Computed values

Crystal  Symmetry  Theory  Remark  Enthalpy of mixing ΔH_mix from the Immm end members CoZn4O5 and CoMg4O5 [meV atom⁻¹]
CoMg2Zn2O5  Imm2  DFT (LDA)  doubtful: it includes the strain energy of another functional's geometry  -4.432